Relaxed structures from a DFT study of interstitial Li at the threading mixed (a+c) dislocation in AlN (P63mc)

They can include metastable forms and reference structures, such as a clean host or a free molecule. Learned potentials proposed many of the starting structures, and made any amorphous part.

The defect in the dipole's cell (Al336LiN336, charge +1), relaxed in r2SCAN:
673
Lattice="18.421 -18.8895 1.8583 18.7425 18.8895 -2.6399 0 0 9.9566" pbc="T T T"
N 16.72 11.738 -1.451
N 22.897 11.657 -1.547
Al 27.484 7.24 -1.418
N 19.839 11.695 -1.419
Al 25.938 9.858 -1.276
N 21.566 14.376 -1.275
N 15.33 14.498 -1.32
N 18.489 14.413 -1.232
Al 26.062 4.587 -1.054
Al 24.433 7.212 -1.087
Al 13.51 9.906 -1.145
Al 15.117 7.186 -0.995
Al 22.878 9.873 -1.002
Al 24.465 12.523 -1.022
N 20.392 17.098 -0.964
Al 18.264 7.207 -0.883
Al 21.368 7.201 -0.913
Al 16.667 9.908 -0.933
Al 19.795 9.891 -0.888
Al 15.167 12.645 -0.906
N 17.307 17.154 -0.94
Al 27.888 2.042 -0.776
Al 16.834 4.507 -0.798
Al 19.955 4.516 -0.772
Al 23.031 4.524 -0.848
Al 18.32 12.595 -0.779
Al 21.416 12.569 -0.818
Al 31.408 1.237 -0.65
Al 24.833 1.865 -0.683
Al 34.49 0.982 -0.629
Al 18.674 1.817 -0.582
Al 21.758 1.823 -0.609
Al 17.012 15.337 -0.571
Al 20.092 15.285 -0.564
Al 29.551 -0.469 -0.512
Al 23.557 -0.866 -0.393
Al 26.61 -0.762 -0.402
N 31.87 4.675 -0.316
Al 18.916 18.014 -0.257
Al 9.439 0.451 -0.071
Al 33.41 3.703 -0.093
N 30.106 -4.4 -0.048
Al 28.453 -3.351 -0.037
N 7.097 4.417 -0.012
Al 6.552 0.778 0.058
Al 3.496 0.868 0.069
Al 13.175 -3.686 0.229
N 28.969 4.659 0.312
N 8.839 7.106 0.306
Al 30.401 -6.22 0.405
Al 5.431 3.538 0.392
N 10.373 4.27 0.48
N 27.433 7.258 0.461
N 10.416 9.923 0.469
N 8.717 -4.668 0.628
Al 8.62 3.43 0.604
N 25.896 9.885 0.608
Al 11.767 -6.375 0.702
Al 30.538 3.904 0.709
Al 7.195 6.208 0.703
N 11.967 7.113 0.658
N 7.172 -7.275 0.786
N 26.046 4.567 0.826
N 24.41 7.215 0.8
N 13.53 9.931 0.774
Al 29.012 6.414 0.875
N 15.129 7.183 0.917
N 22.851 9.89 0.889
N 24.413 12.562 0.865
Al 10.256 -9.021 0.968
Al 10.273 -3.878 0.994
N 32.645 -1.569 0.955
N 13.677 4.407 0.964
N 23.037 4.513 1.044
Al 10.361 6.117 1.045
N 18.27 7.204 1.02
N 21.363 7.201 0.982
Al 27.47 9.013 1.033
N 16.67 9.917 0.974
N 19.782 9.902 1.011
N 15.174 12.671 1.012
N 27.939 1.969 1.108
N 16.853 4.49 1.109
N 19.97 4.505 1.128
N 18.299 12.618 1.124
N 21.378 12.597 1.078
Al 8.745 -6.416 1.197
N 5.823 -4.576 1.165
N 31.444 1.362 1.245
N 24.856 1.841 1.216
Al 11.941 8.954 1.206
Al 32.411 -3.348 1.253
N 34.508 1.035 1.278
N 12.499 1.609 1.328
N 15.602 1.759 1.312
N 18.695 1.799 1.32
N 21.779 1.806 1.292
Al 25.979 6.353 1.3
N 20.042 15.321 1.336
N 16.978 15.36 1.332
N 29.537 -0.504 1.358
Al 27.614 3.758 1.379
Al 13.558 6.247 1.422
Al 24.41 8.987 1.367
Al 13.568 11.725 1.391
N 7.793 -1.969 1.498
N 20.505 -0.905 1.524
N 23.571 -0.885 1.504
N 26.61 -0.78 1.486
Al 12.16 3.433 1.542
Al 22.927 6.309 1.54
Al 15.094 8.999 1.471
Al 22.917 11.651 1.542
N 4.727 -1.835 1.608
N 11.317 -1.333 1.63
N 14.347 -0.998 1.631
N 17.428 -0.92 1.563
Al 34.284 -0.781 1.642
Al 24.607 3.646 1.635
Al 16.72 6.303 1.6
Al 19.842 6.307 1.634
Al 18.233 9.002 1.59
Al 21.338 8.987 1.555
Al 16.723 11.705 1.617
N 18.87 18.052 1.641
N 22.324 -14.385 1.714
N 19.206 -14.34 1.73
Li 29.113 -4.896 1.65
Al 7.386 -3.751 1.726
N 19.225 -3.615 1.747
N 22.3 -3.612 1.722
Al 15.321 3.576 1.717
Al 21.545 3.614 1.748
Al 19.844 11.679 1.661
N 25.361 -3.565 1.77
N 28.317 -3.326 1.818
Al 31.294 -0.503 1.779
N 9.412 0.484 1.791
Al 18.449 3.609 1.774
N 33.386 3.78 1.777
Al 15.414 14.437 1.783
Al 21.562 14.354 1.811
N 16.15 -14.275 1.885
N 20.933 -11.686 1.871
N 24.085 -11.728 1.931
N 22.552 -9.018 1.93
N 20.937 -6.318 1.869
N 24.067 -6.312 1.906
N 16.165 -3.637 1.858
N 6.561 0.819 1.947
Al 23.361 0.931 1.929
Al 26.46 1.036 1.872
Al 29.593 1.432 1.92
Al 18.495 14.385 1.852
Al 18.841 -17.978 1.958
N 17.835 -11.648 1.969
N 19.43 -8.994 1.954
N 17.84 -6.312 1.955
Al 4.402 -3.644 1.984
Al 14.124 0.829 2.008
N 3.514 0.897 1.967
Al 17.192 0.894 1.987
Al 20.273 0.908 1.969
Al 33.044 2 2.042
N 16.342 -8.984 2.124
N 25.708 -9.008 2.053
N 27.265 -6.189 2.075
N 13.148 -3.761 2.095
Al 17.315 17.126 2.142
Al 20.379 17.073 2.115
Al 20.733 -15.295 2.218
N 14.768 -11.611 2.239
N 14.777 -6.345 2.178
Al 19.003 -1.803 2.202
Al 22.076 -1.793 2.174
Al 25.153 -1.731 2.174
Al 28.222 -1.558 2.164
Al 11.171 0.519 2.176
Al 17.663 -15.258 2.299
Al 15.939 -1.828 2.278
Al 9.487 -1.493 2.333
Al 6.346 -1.018 2.281
Al 3.248 -0.923 2.342
N 5.455 3.574 2.299
Al 22.475 -12.613 2.425
N 13.267 -8.976 2.44
Al 17.728 -4.51 2.447
Al 20.786 -4.507 2.37
Al 23.869 -4.488 2.389
Al 12.895 -1.972 2.391
Al 19.374 -12.581 2.45
Al 20.983 -9.902 2.508
Al 19.401 -7.202 2.518
Al 22.504 -7.211 2.487
N 30.446 -6.094 2.474
Al 26.948 -4.318 2.535
N 8.639 3.44 2.497
N 30.405 3.696 2.476
Al 16.318 -12.538 2.637
Al 17.899 -9.881 2.614
Al 24.109 -9.921 2.552
Al 25.661 -7.171 2.581
N 11.715 -6.344 2.581
Al 14.713 -4.555 2.647
N 7.226 6.228 2.612
N 11.726 -11.597 2.657
Al 16.342 -7.206 2.686
Al 8.193 1.593 2.652
Al 5.113 1.744 2.661
Al 2.033 1.804 2.667
Al 27.243 -9.948 2.754
N 10.205 -8.996 2.849
N 10.144 -3.659 2.764
Al 31.954 4.6 2.796
N 28.956 6.364 2.755
Al 14.839 -9.857 2.872
Al 28.805 -7.144 2.892
N 27.424 8.983 2.916
Al 13.296 -12.481 3.027
Al 13.295 -7.211 3.003
N 10.418 6.124 2.967
N 8.689 -6.361 3.076
Al 11.702 -4.556 3.097
N 32.342 -3.418 3.1
Al 7.1 4.375 3.05
N 11.978 8.955 3.12
N 27.521 3.671 3.246
N 25.928 6.315 3.186
Al 11.789 -9.853 3.257
N 13.586 6.239 3.332
N 24.372 8.969 3.255
N 13.563 11.773 3.304
Al 10.264 -7.248 3.444
Al 30.882 -4.474 3.387
N 12.139 3.448 3.433
Al 29.082 4.623 3.429
N 22.889 6.283 3.434
Al 8.806 7.084 3.365
N 15.106 9.008 3.379
N 22.897 11.657 3.431
N 34.252 -0.762 3.533
N 24.549 3.597 3.526
N 16.715 6.295 3.505
N 19.818 6.293 3.534
N 18.227 9.007 3.492
N 21.317 8.982 3.45
Al 10.38 9.895 3.529
N 16.723 11.734 3.522
N 7.285 -3.664 3.592
N 31.306 -0.551 3.649
N 15.299 3.559 3.624
N 21.501 3.581 3.647
Al 10.413 4.289 3.563
Al 27.484 7.24 3.56
N 19.839 11.695 3.559
Al 8.838 -4.626 3.747
N 18.417 3.586 3.677
Al 11.948 7.111 3.72
Al 25.938 9.858 3.703
N 21.564 14.376 3.705
N 15.339 14.494 3.677
N 23.323 0.886 3.831
N 26.432 0.961 3.777
N 29.551 1.33 3.812
Al 13.511 9.909 3.842
N 18.484 14.416 3.754
N 18.857 -17.948 3.859
Al 7.222 -7.257 3.884
N 4.333 -3.598 3.875
N 14.098 0.796 3.903
N 17.158 0.862 3.886
N 20.236 0.874 3.87
N 33.031 2.042 3.924
Al 26.064 4.584 3.926
Al 24.433 7.211 3.892
Al 13.654 4.444 4.026
Al 15.117 7.188 3.984
Al 16.667 9.907 4.049
Al 22.878 9.873 3.976
Al 24.465 12.523 3.957
N 17.309 17.149 4.043
N 20.392 17.098 4.016
N 20.749 -15.268 4.12
N 18.969 -1.837 4.101
N 22.055 -1.829 4.075
N 25.155 -1.79 4.08
N 28.261 -1.687 4.081
Al 32.676 -1.616 4.054
N 11.152 0.551 4.051
Al 23.033 4.522 4.131
Al 18.264 7.207 4.096
Al 21.369 7.201 4.066
Al 19.795 9.891 4.091
Al 15.171 12.641 4.079
N 17.668 -15.226 4.194
N 15.9 -1.867 4.174
N 9.428 -1.383 4.235
N 6.287 -0.962 4.184
N 3.193 -0.878 4.242
Al 27.897 2.034 4.208
Al 16.835 4.507 4.18
Al 19.957 4.516 4.207
Al 18.318 12.595 4.201
Al 21.415 12.569 4.161
N 19.373 -12.561 4.347
N 22.489 -12.591 4.327
Al 5.841 -4.598 4.264
N 17.69 -4.538 4.34
N 20.773 -4.53 4.269
N 23.901 -4.514 4.297
N 12.877 -2.027 4.27
Al 31.413 1.236 4.33
Al 24.842 1.857 4.298
N 20.98 -9.893 4.408
N 19.379 -7.21 4.414
N 22.499 -7.217 4.39
Al 34.503 0.992 4.357
Al 12.501 1.671 4.399
Al 15.587 1.787 4.387
Al 18.676 1.816 4.396
Al 21.762 1.821 4.37
Al 16.985 15.333 4.42
Al 20.085 15.285 4.418
N 16.3 -12.515 4.524
N 17.879 -9.874 4.506
N 24.122 -9.917 4.459
N 25.671 -7.194 4.493
N 14.653 -4.591 4.531
N 27.101 -4.426 4.452
Al 29.574 -0.488 4.461
N 8.142 1.659 4.543
Al 17.378 -17.034 4.585
N 16.3 -7.22 4.575
Al 7.742 -2.045 4.598
Al 17.415 -0.897 4.641
Al 20.493 -0.888 4.603
Al 23.573 -0.87 4.586
Al 26.65 -0.796 4.578
N 1.988 1.845 4.566
N 5.071 1.791 4.559
N 27.278 -9.952 4.668
Al 4.702 -1.868 4.687
Al 11.289 -1.215 4.726
Al 14.335 -0.957 4.707
N 31.869 4.675 4.661
Al 18.912 18.012 4.724
Al 19.246 -14.37 4.812
Al 22.346 -14.414 4.788
N 14.8 -9.866 4.758
N 28.851 -7.132 4.794
Al 19.219 -3.597 4.827
Al 22.304 -3.594 4.8
N 13.247 -12.508 4.906
Al 20.947 -11.698 4.949
N 13.238 -7.239 4.887
Al 20.927 -6.304 4.946
Al 16.167 -3.611 4.943
Al 25.42 -3.544 4.866
Al 9.44 0.451 4.907
Al 33.411 3.706 4.885
Al 16.211 -14.31 4.978
Al 24.076 -11.744 4.999
Al 19.44 -8.99 5.035
Al 22.543 -9.015 5.004
Al 17.845 -6.298 5.038
Al 24.044 -6.3 4.974
N 11.617 -4.637 4.965
Al 6.553 0.778 5.036
Al 3.499 0.869 5.048
N 7.096 4.415 4.966
Al 17.87 -11.66 5.056
N 11.74 -9.879 5.138
Al 25.676 -9.02 5.118
N 30.481 -4.314 5.132
Al 28.638 -3.442 5.065
Al 16.368 -8.981 5.213
Al 27.187 -6.235 5.154
Al 13.176 -3.686 5.207
Al 14.821 -11.633 5.333
N 10.204 -7.28 5.323
Al 14.798 -6.324 5.272
N 28.967 4.656 5.291
N 8.836 7.098 5.282
Al 5.431 3.538 5.369
N 27.433 7.257 5.439
N 10.407 9.902 5.44
Al 13.311 -8.987 5.535
N 10.373 4.268 5.458
Al 30.373 -6.197 5.613
N 8.717 -4.668 5.607
Al 8.62 3.429 5.582
N 11.967 7.109 5.637
N 25.896 9.885 5.587
Al 11.767 -6.375 5.68
Al 30.537 3.907 5.69
Al 7.193 6.204 5.68
Al 11.785 -11.625 5.756
N 7.172 -7.275 5.764
N 26.048 4.563 5.805
N 24.411 7.214 5.778
N 13.531 9.92 5.754
N 24.412 12.563 5.844
Al 10.256 -9.021 5.947
N 32.644 -1.604 5.945
N 13.677 4.406 5.943
Al 29.011 6.413 5.854
N 15.13 7.182 5.896
N 22.85 9.89 5.868
Al 10.272 -3.878 5.972
N 23.04 4.51 6.023
Al 10.36 6.115 6.023
N 18.27 7.204 5.999
N 21.364 7.201 5.961
Al 27.47 9.012 6.011
N 16.669 9.918 5.955
N 19.782 9.903 5.99
N 15.17 12.659 5.981
N 5.823 -4.576 6.144
N 27.945 1.96 6.09
N 16.854 4.489 6.087
N 19.972 4.504 6.106
N 18.293 12.617 6.102
N 21.376 12.597 6.057
Al 8.745 -6.416 6.176
Al 32.264 -3.423 6.163
N 31.446 1.352 6.225
N 24.866 1.83 6.196
Al 11.938 8.955 6.183
N 29.552 -0.527 6.332
N 34.507 1.025 6.261
N 12.499 1.608 6.306
N 15.603 1.759 6.29
N 18.697 1.799 6.298
N 21.784 1.803 6.27
Al 25.979 6.351 6.279
Al 24.41 8.987 6.345
Al 13.554 11.741 6.336
N 16.912 15.349 6.319
N 20.021 15.319 6.316
Al 27.614 3.751 6.359
Al 13.559 6.247 6.4
Al 15.091 9.001 6.448
N 17.335 -16.996 6.482
N 7.793 -1.969 6.476
N 17.431 -0.92 6.541
N 20.513 -0.907 6.503
N 23.591 -0.894 6.484
N 26.649 -0.827 6.467
Al 12.16 3.433 6.52
Al 22.928 6.307 6.518
Al 21.337 8.987 6.533
Al 22.915 11.652 6.52
N 4.727 -1.835 6.587
N 11.317 -1.333 6.608
N 14.348 -0.998 6.609
Al 34.272 -0.8 6.623
Al 24.61 3.639 6.612
Al 16.72 6.303 6.579
Al 19.842 6.307 6.613
Al 18.232 9.004 6.567
Al 16.712 11.714 6.595
Al 19.84 11.682 6.639
N 18.853 18.048 6.621
N 22.324 -14.386 6.692
N 19.207 -14.339 6.708
Al 7.385 -3.751 6.705
N 19.233 -3.615 6.725
N 22.325 -3.614 6.7
Al 15.321 3.576 6.695
Al 21.547 3.612 6.726
Al 15.268 14.446 6.709
N 20.933 -11.686 6.849
N 20.936 -6.318 6.846
N 16.168 -3.637 6.836
N 25.443 -3.581 6.758
Al 31.306 -0.515 6.76
N 9.412 0.484 6.769
Al 26.471 1.01 6.843
Al 18.45 3.609 6.752
N 33.387 3.777 6.754
Al 18.457 14.387 6.821
Al 21.55 14.355 6.787
Al 18.848 -17.976 6.937
N 16.151 -14.274 6.864
N 24.081 -11.734 6.908
N 17.835 -11.647 6.947
N 19.429 -8.993 6.932
N 22.549 -9.019 6.908
N 17.84 -6.311 6.933
N 24.063 -6.32 6.881
N 6.561 0.819 6.926
N 3.514 0.896 6.946
Al 20.276 0.907 6.947
Al 23.366 0.925 6.907
Al 29.596 1.415 6.897
N 25.695 -9.025 7.03
Al 4.4 -3.644 6.963
N 28.63 -3.469 6.972
Al 14.125 0.829 6.986
Al 17.193 0.894 6.965
Al 33.044 1.996 7.019
N 16.342 -8.983 7.103
N 27.217 -6.27 7.06
N 13.149 -3.761 7.074
Al 28.268 -1.605 7.147
Al 17.285 17.119 7.112
Al 20.367 17.072 7.091
Al 20.733 -15.295 7.196
N 14.767 -11.611 7.217
N 14.777 -6.345 7.156
Al 19.007 -1.803 7.18
Al 22.086 -1.795 7.151
Al 25.173 -1.748 7.159
Al 11.171 0.519 7.155
Al 17.665 -15.256 7.278
Al 20.798 -4.507 7.346
Al 15.941 -1.828 7.256
Al 9.486 -1.492 7.311
Al 6.346 -1.018 7.26
Al 3.247 -0.924 7.322
N 5.454 3.573 7.277
Al 19.374 -12.58 7.429
Al 22.474 -12.616 7.403
N 13.267 -8.976 7.419
Al 17.732 -4.509 7.425
Al 23.904 -4.494 7.362
Al 12.896 -1.972 7.37
Al 20.981 -9.902 7.486
Al 24.102 -9.93 7.53
Al 19.401 -7.201 7.496
Al 22.5 -7.211 7.465
N 30.41 -6.191 7.501
Al 27.059 -4.412 7.478
N 8.639 3.439 7.475
N 30.408 3.7 7.455
Al 16.318 -12.537 7.616
N 11.725 -11.598 7.635
Al 17.899 -9.88 7.592
Al 25.636 -7.196 7.568
N 11.715 -6.344 7.559
Al 14.714 -4.555 7.625
Al 8.193 1.592 7.631
Al 5.113 1.743 7.639
Al 2.033 1.803 7.646
N 7.223 6.225 7.59
Al 27.238 -9.957 7.729
Al 16.342 -7.206 7.664
N 10.143 -3.659 7.743
N 28.957 6.366 7.733
N 10.205 -8.996 7.828
Al 28.776 -7.153 7.848
Al 31.957 4.6 7.775
Al 14.839 -9.857 7.85
N 10.416 6.122 7.946
N 27.424 8.984 7.894
Al 13.295 -12.481 8.006
Al 13.295 -7.211 7.981
N 32.138 -3.474 8.035
Al 7.099 4.374 8.029
N 8.689 -6.361 8.055
Al 11.702 -4.556 8.075
Al 30.358 -4.328 8.056
N 11.973 8.954 8.102
Al 11.788 -9.853 8.235
N 27.519 3.677 8.223
N 25.928 6.317 8.164
N 24.372 8.97 8.233
N 13.585 6.238 8.311
Al 8.803 7.08 8.343
N 13.585 11.758 8.259
Al 10.263 -7.248 8.422
N 12.139 3.447 8.411
Al 29.084 4.625 8.407
N 22.888 6.284 8.412
N 15.105 9.006 8.359
N 21.317 8.982 8.428
N 34.215 -0.779 8.512
N 24.546 3.601 8.502
Al 10.412 4.288 8.541
N 16.715 6.294 8.483
N 19.817 6.293 8.512
N 18.227 9.008 8.47
Al 10.368 9.887 8.505
N 7.282 -3.664 8.571
N 31.281 -0.546 8.633
N 15.298 3.559 8.602
N 21.499 3.582 8.624
Al 8.836 -4.625 8.725
N 26.418 0.974 8.744
N 18.416 3.586 8.655
Al 11.947 7.11 8.696
N 18.858 -17.95 8.838
N 20.232 0.874 8.847
N 23.317 0.888 8.808
N 29.543 1.34 8.788
Al 7.221 -7.256 8.863
N 4.326 -3.598 8.854
N 14.097 0.796 8.881
N 17.157 0.862 8.864
N 33.026 2.042 8.9
Al 32.617 -1.665 8.991
N 28.209 -1.63 9.031
N 11.151 0.551 9.029
Al 13.653 4.444 9.004
N 20.749 -15.27 9.099
N 18.964 -1.837 9.078
N 22.044 -1.829 9.051
N 25.132 -1.784 9.058
N 17.668 -15.229 9.173
Al 5.837 -4.598 9.242
N 20.762 -4.532 9.244
N 12.875 -2.027 9.248
N 15.898 -1.867 9.152
N 9.426 -1.382 9.213
N 6.284 -0.963 9.162
N 3.185 -0.879 9.221
N 19.372 -12.562 9.325
N 22.487 -12.593 9.306
N 17.686 -4.539 9.317
N 23.868 -4.52 9.264
N 20.977 -9.895 9.386
N 24.116 -9.923 9.439
N 19.375 -7.211 9.393
N 22.491 -7.22 9.369
N 26.997 -4.446 9.367
Al 12.5 1.671 9.377
Al 15.586 1.788 9.365
N 16.3 -12.516 9.502
N 17.878 -9.875 9.484
N 25.645 -7.208 9.484
N 14.651 -4.591 9.509
N 8.141 1.659 9.522
N 1.984 1.844 9.545
N 5.069 1.791 9.538
Al 17.376 -17.038 9.564
N 27.269 -9.963 9.647
N 16.298 -7.22 9.553
Al 7.74 -2.044 9.576
Al 17.412 -0.897 9.62
Al 20.486 -0.887 9.581
N 14.799 -9.866 9.736
Al 4.697 -1.867 9.665
Al 11.287 -1.215 9.704
Al 14.333 -0.957 9.686
Al 19.246 -14.371 9.791
Al 22.346 -14.415 9.766
N 28.809 -7.175 9.764
Al 19.213 -3.597 9.804
Al 22.287 -3.594 9.775
Al 25.378 -3.55 9.82
N 13.249 -12.508 9.884
Al 20.946 -11.699 9.928
N 13.238 -7.239 9.865
Al 20.922 -6.304 9.924
N 11.617 -4.637 9.943
Al 16.165 -3.611 9.922
Al 16.211 -14.312 9.956
Al 17.869 -11.661 10.034
Al 24.074 -11.747 9.978
Al 19.438 -8.991 10.014
Al 22.54 -9.017 9.982
Al 17.843 -6.298 10.017
Al 24.03 -6.299 9.954
N 11.741 -9.879 10.116
Al 25.67 -9.027 10.098
Al 27.159 -6.228 10.098
Al 16.368 -8.981 10.192
Al 14.822 -11.633 10.311
N 10.204 -7.28 10.301
Al 14.797 -6.324 10.251
Al 13.311 -8.987 10.513
Al 11.786 -11.624 10.734
N 17.327 -17 11.46
